DFT results

Within r2SCAN meta-GGA, V2CSb [P63/mmc] (on the lattice of Ti2CSb) is found to have a D(E) averaged from about 0.2 eV below to about 0.2 eV above EF of 0.860 states/eV per atom, a stiffness matrix element C11 of 166.4 GPa, a stiffness matrix element C12 of 98.31 GPa, a stiffness matrix element C13 of 11.76 GPa, a stiffness matrix element C33 of 107.9 GPa and a stiffness matrix element C44 of -20.05 GPa.

Ca4N2ClI [R-3m] was studied in HSE06 hybrid DFT, where its calculated minimum vertical band gap equals 3.524 eV.

Co2NiGeSi2 [No. 123] was studied in DFT (PBEsol), where its lattice parameter along the a axis equals 2.757 Å, its lattice constant c equals 8.798 Å, its crystal density equals 7.580 g/cm^3 and its mean distance to the closest neighbouring atom equals 2.393 Å.

RbIBr2 [No. 166] was studied in DFT (PBEsol) (remark: without LO-TO splitting), where its highest-frequency Γ mode without LO–TO splitting equals 163 cm⁻¹.

WO2 [No. 60] was studied in vdW-DF, where its calculated energy gap equals 0.00 eV.

Ba2CdSeO6 [Fm-3m] was studied in HSE06 hybrid DFT, where its calculated energy gap equals 1.77 eV.

Within HSE06 hybrid DFT, Nb4Ru5Cu [No. 12] is found to have a formation energy per atom of -0.33 eV/atom.

Within PET-OMAD-S (machine-learned potential), Pb3CdSe4 [No. 139] (P = 2 GPa) is found to have a volume of 26.0 Å^3/atom.

Within SCAN, MoReS4 [No. 187] (P = 1.5 GPa) is found to have a D(E) averaged from about 0.2 eV below to about 0.2 eV above EF of 0.454 states/eV per atom, a spin polarisation of the electronic states near the Fermi level of 42.67 % and a max. atomic spin moment ms of 0.622 μB.

Within PET-MAD-S 1.6 (machine-learned potential), Pd2Cd [No. 194] is found to have a stiffness matrix element C44 of 9.24 GPa and an isotropic Poisson ratio (VRH) of 0.409.

C4H10S [No. 1] was studied in MS-PBEl, where its calculated minimum vertical band gap equals 4.660 eV.

Within PET-MAD-S 1.6 (machine-learned potential), CuHg2InS4 [No. 8] is found to have a lowest q = 0 optical phonon frequency ν_opt (minus sign if imaginary) of 23.99 cm⁻¹.